[HSE06 on r²SCAN geometries] low-density non-crystalline InGaZnO₄ (mass density 4.75 g/cm³), O atom (bonded to 1 In, 1 Ga and 1 Zn; 3.92 Å from the defect) at interstitial H (charge +1; as a hydroxyl; nearest metals Ga at 2.5 Å, Ga at 2.7 Å, In at 2.8 Å, Ga at 3.3 Å and Ga at 3.9 Å) (remark: such values missed their lab check; a learned potential made the glass; includes a lasting rearrangement of the glass): ¹⁷O quadrupolar coupling constant C_Q = 6.60 MHz